Computed values

When a C atom (bonded to 3 H and C; 0.2 Å above the adsorbate-free surface's top heavy atom; one of 2 alike) of intact adsorbed InEt3 on bare amorphous InGaZnO$_{4}$ substrate (at a coverage of 0.86/nm²) is calculated with r²SCAN+rVV10 (remark: one small patch, and a learned potential made the glass; at best metastable, as a reacted form is lower), the bonded C–H distance is 1.10 Å and the length of the C–C bond is 1.53 Å.